First-principles data

Formula	Symmetry	System	Method	Remark	Result
IrF6* on F-precovered Ir(211), 11.0 F nm⁻²	-	in-plane cell area 1.09 nm²	RPBE//rev-vdW-DF2	the same calculation in rev-vdW-DF2 missed its lab check on clean surfaces; the layer rearranges into a higher form than its reference, and a lower one may exist	adsorption energy (negative values indicate binding) 1.37 eV
amorphous HfO2 surface with OH at an areal density of 6.7 nm⁻²	-	B atom (bonded to 3 H, and to O of the surface) of intact adsorbed BH3, adsorbed at a surface density of 0.84 × 10¹⁴ per cm²	PBEsol ΔSCF on r2SCAN+rVV10 geometries	its lab check passed, but had no case like this; one small patch, and a learned potential made the glass	B 1s core-level binding energy (CLBE, from the surface's pre-adsorption vacuum level, aligned to one measured peak) 194.15 eV
non-crystalline In-Zn oxide of metal composition In:Zn = 2:1	-	O atom (bonded to 3 In and 1 Zn; 3.62 Å from the defect) at an O vacancy (charge 0; the missing O was bonded to 3 In; nearest metals In at 1.9 Å, In at 2.0 Å, In at 2.5 Å, Zn at 3.0 Å and Zn at 3.1 Å)	DFT (r2SCAN)	not checked against measurements; a learned potential made the glass; with the core hole its sign may differ	initial-state chemical shift of the O 1s binding energy from its mean in the defect-free film -0.23 eV; initial-state contribution to the O 1s binding energy shift, referenced to the same atom with no defect present 0.05 eV
3C-SiC	F-43m	interstitial N, net spin 0 μB at charge +1 and 1 μB at charge 0	hybrid DFT (HSE06)	the spin is unsure; such values missed their lab check	emission linewidth at 0 K for electron capture by the +1 charge state 0.47 eV; PL band width W(0 K) for hole capture by the 0 state 0.40 eV
intact Al–O bond near the interface between Al2O3 and 4H-SiC(0001)	-	1.3 Å into the amorphous Al2O3 from interface 1, the Si face, (0001), of 4H-SiC against Al2O3, total charge 0, reaction: Al-O + H2O → Al-OH + H-O	RPBE	one path at one site in one model; an end point may not be fully relaxed; not checked against measurements	activation barrier in the forward direction 1.17 eV; reverse energy barrier 0.37 eV; reaction energy 0.80 eV
InGaZnO4	P2/m	N on O's site next to N on O's site, Ga and Zn ordered in rows, charge -1, spin 1/2, on the O site with 2 Ga and 2 Zn at a mean 2.03 Å and the O site with 2 Ga and 2 Zn at a mean 2.03 Å, about C1 symmetry, nucleus: O with 1 Ga at 1.84 Å and 2 Zn at 1.92 to 2.02 Å, 2.83 Å from the atom with the most spin	r2SCAN on HSE06 geometries	-	∫(ρ↑ − ρ↓) dV over the atom's Voronoi cell 0.042 electrons
HfO2 (orthorhombic, Pca21, polar) with 1.56% of the anions replaced by N and 1.56% by H	-	supercell of Hf32O62NH, σ_ij = 0 for all components	r2SCAN+rVV10	-	effective CN of Hf 6.8; average bond length of Hf 2.132 Å; effective CN of O 3.4; average bond length of O 2.130 Å; effective CN of N 4.0; average bond length of N 2.123 Å
the aqueous cleavage of the Ge-Si bond of Ge(SiH3)(OH)2-SiH3 (a cluster model of SiGe) by water	-	no further explicit waters, etchant at 1 mol/L, direct path with no adduct	ωB97M-V/SMD//B3LYP-D4	this method missed its lab check	electronic energy of the pre-reaction complex with respect to the separated reactants -15.8 kJ/mol; electronic energy of the transition state relative to the separated reactants, Ge-O forms, Ge-Si breaks and H transfer 150.9 kJ/mol; electronic energy of the product complex relative to the isolated reactants -37.4 kJ/mol
chlorine-doped ZnSe (F-43m) with a dopant concentration of 6.9×10²⁰ atoms/cm³ (3.12% of the selenium replaced)	-	neutral dopants on a regular lattice, r2SCAN cell of the dopant-free crystal, SOC off	DFT (r2SCAN)	not checked against measurements; the sampled k-points may miss some valleys	electron Fermi energy (E_F − E_c) with the donors replaced by host atoms and their electrons compensated by jellium 1.167 eV
neutral aqueous hydrolysis of the Si–O linkage in a Si(OH)3-OSi(NH2)3 cluster representing silicon oxynitride	-	associative reaction in pure water with 3 more waters included explicitly, alternative to the lowest route found	LC-ωPBE-D3(BJ)/SMD//B3LYP-D4	this method missed its lab check	activation free energy at 25 °C (largest rise from the reactants or any earlier minimum) 75.5 kJ/mol
SiO2 (amorphous, densified)	-	reaction Si-O + NH3 → Si-NH2 + H-O of one molecule with one Si-O bond, at the bond with the lowest TS energy found	r2SCAN+rVV10	barely checked against measurements; the glass is a bond-switching model; probably about 0.2 eV too low, to judge by coupled cluster on molecules	reaction barrier measured from the molecule's most stable state beside the bond 0.87 eV
otherwise H-terminated Ge(001)-2×1 with −1.5% in-plane strain	-	reaction Cl* + H* → HCl(g) (recombinative desorption) at neighbouring atoms of two dimers in one row (Ge-Cl and Ge-H), A = 2.48 nm² per surface cell	HSE06-D3(BJ)//r2SCAN+rVV10 with a ωB97M-V cluster correction	not checked against measurements	E_rxn to fully separated products 2.45 eV
Cu(CH3NC(CH3)NCH2)* → Cu* + CH3NC(CH3)NCH2* at the Al/Cu-terminated η2-CuAl(001) surface, with axes labelled so that b < c < a	-	-	harmonic transition-state theory on rev-vdW-DF2	this method missed its lab check on barriers	log10(k_f/s⁻¹) at 200 °C 6.2; log10(k_f/s⁻¹) at 300 °C 7.4; log10(k_f/s⁻¹) at 400 °C 8.2; log10(k_rev/s⁻¹) at 300 °C, per site at unit coverages 5.7
non-crystalline In-Ga oxide of metal composition In:Ga = 1:2	-	O atom (bonded to 2 In and 1 Ga; 1.71 Å from the defect) at interstitial H (charge -1; as a hydroxyl; nearest metals Ga at 2.3 Å, Ga at 2.5 Å, In at 2.5 Å, Ga at 2.9 Å and In at 3.0 Å)	HSE06 on r2SCAN geometries	such values missed their lab check; a learned potential made the glass; metals trap two of the electrons, and in HSE06 such forms are almost never as stable as charge +1; includes a lasting rearrangement of the glass	¹⁷O NMR quadrupolar coupling parameter C_Q -3.43 MHz
SiFI3 on the Si/Ti-terminated C54 TiSi2(131) surface (a < b < c setting)	-	-	rev-vdW-DF2	an adsorbate has partly split; close to its periodic image, so may depend on the cell's size; some starts fell apart, so it may be short-lived	closest F(ads)–Ti(surf) contact 2.10 Å; minimum Si-Si bond length between adsorbate and surface 2.56 Å; closest I(ads)–Ti(surf) contact 2.72 Å; fluorine–silicon bond length in the adsorbate 1.77 Å; largest Si-I bond length inside the adsorbate 3.03 Å
bare Mo(110) surface	-	band of the antisymmetric Mo-N stretch of N bonded to two C and two Mo (mixed with the skeletal bend at N bonded to two C and two Mo; one mode per cell) at the reacting site before the step NMe2* → NMe* + CH3* (earlier: NMe2 is adsorbed alone), in-plane cell area of 1.1 nm²	r2SCAN+rVV10	-	average bond length for the stretching mode 2.202 Å; longitudinal interatomic force constant (Cartesian IFC) of the bond 5.6 eV/Å²; contrib. of named motion to band 41 %
cubic Mo3Si	No. 223	Ti solute, Δμ_i ≤ 0 and vacancy E_f ≥ 0 as the only bounds on the rich limits, no limits from other compounds	optB86b-vdW on r2SCAN geometries	the same calculation in r2SCAN missed its lab check	activation energy for Mo-vacancy-mediated diffusion at equilibrium under Mo-rich conditions, referenced to the most stable site 5.22 eV; equilibrium activation energy for diffusion by the Mo vacancy mechanism, relative to its most stable site (Si-rich limit) 4.82 eV
AlN(10-10), with one NH2 on each top Al and one H on each top N	-	reaction N-H* + N-Al(NH2)2* → (N)2Al(NH2)* + NH3 (condensation; following N-H* + AlMe3 → N-AlMe2* + CH4 and then N-AlMe2* + NH3 → N-AlMe(NH2)* + CH4 and then N-AlMe(NH2)* + NH3 → N-Al(NH2)2* + CH4; the grafted Al is bonded to one N and one NH2 of the surface), 0.93 nm² cell	transition-state theory on r2SCAN+rVV10	not checked against measurements; may be largely strain; the products lie above the transition state	decadic logarithm of the unimolecular rate constant in s⁻¹ for barrier crossing at 100 °C 6.3; decadic logarithm of the unimolecular rate constant in s⁻¹ for barrier crossing at 200 °C 7.7; decadic logarithm of the unimolecular rate constant in s⁻¹ for barrier crossing at 300 °C 8.6; decadic logarithm of the unimolecular rate constant in s⁻¹ for barrier crossing at 400 °C 9.3
bare W(110) surface	-	band of the W-O stretch of O bonded to Mo and three W (mixed with the Mo-O stretch of O bonded to Mo and three W; the 2nd highest in wavenumber of 3 such; 2 modes per cell) at the reacting site after the step MoO2Cl* → MoO2* + Cl* (earlier: MoO2Cl2 dissociates at its bond to Cl), in-plane cell area of 1.1 nm²	rev-vdW-DF2	such values missed their lab check in r2SCAN+rVV10; other bonds also changed, which the equation doesn't show; the product may have lower forms	intensity-weighted average harmonic wavenumber 388 cm^-1
hexagonal MoC	No. 187	Si diffusion via vacancies, replacing carbon, with a carbon-site vacancy as its partner	PBEsol on r2SCAN geometries	the same calculation in r2SCAN missed its lab check	activation energy of diffusion at a fixed vacancy concentration 2.20 eV
Zn4SeS3	P-43m	Na on Zn's site, an ordered alloy	hybrid DFT (HSE06)	this charge state isn't settled	nearest-neighbour distance d_NN of Na (neighbour: S), charge +1 2.56 Å; distance of the Na atom from the lattice site, charge +1 1.50 Å; nearest-neighbour distance d_NN of Na (neighbour: S), charge -1 2.54 Å; distance of the Na atom from the lattice site, charge -1 0.14 Å
bare Ru(0001) surface	-	band of the antisymmetric Ru-N stretch of N bonded to C and three Ru (2 modes per cell) at the reacting site after the step NMe2* → NMe* + CH3* (earlier: NMe2 is adsorbed alone), in-plane cell area of 1.0 nm²	DFT-PBEsol	the product may have lower forms	average bond length for the stretching mode 2.005 Å
HfZrO4	No. 65	Cu incorporated on the Zr sublattice, using elemental reference phases for the atomic chemical potentials	hybrid DFT (HSE06)	a hybrid suits this metal reservoir poorly; not checked against measurements	ΔE_f(q = -2) with the Fermi energy at the VBM 14.42 eV; ΔE_f(q = -3) with the Fermi energy at the VBM 18.38 eV
zinc-blende GaAs	-	O incorporated on the As sublattice next to Mg incorporated on the Ga sublattice, charge 0, atom: As with 3 Ga at 2.42 to 2.43 Å and 1 Mg at 2.60 Å, 2.6 Å from the defect	HSE06 ΔSCF on r2SCAN geometries	such values missed their lab check; one k-point can split like atoms by about 0.3 eV	ΔBE(As 3d) vs. defect-free bulk -0.50 eV